DFT results

DFT-HSE06 gives Ti₂WCo₃Al₂Ge (Pm, #6) a calculated energy gap of 0.00 eV. DFT-r2SCAN gives a (010) slab of Au₂ZnAl₂ (Pmmn, #59) (8.7-Å-thick slab) a calculated energy gap of 0.00 eV. DFT (LDA) gives NbFe₂In (Fm3̄m, #225) a calculated energy gap of 0.00 eV. WC predicts that the (001) surface of Al2GeO5 (Cmcm) (14.2 Å film) has a calculated energy gap of 3.43 eV. DFT-HSE06 gives TaRu₃ (P6₃/mmc, #194) a calculated energy gap of 0.00 eV. DFT-HSE06 predicts that a (010) slab of monoclinic iron(III) arsenate (12.2-Å-thick slab) (remark: not the ground state) has a calculated energy gap of 3.57 eV. DFT-HSE06 predicts that a (100) slab of Cd₃Zn₂S₃Se₂ (Imm2, #44) (4.0-Å-thick slab) has a calculated energy gap of 2.93 eV. HSE12 gives a (101̄0) slab of Cd₂ZnS₃ (P6₃mc, #186) (10.4-Å-thick slab) a calculated energy gap of 2.91 eV.